First-principles data

Nb3Al2Mo4 (P-3m1), -4.5% uniaxial strain along [1-100]
functional: PET-MAD-S 1.6 (machine-learned potential)
volume: 16.0 Å³/atom

Sc2RhCu (Fm-3m)
functional: HSE06
volume: 16.9 Å³/atom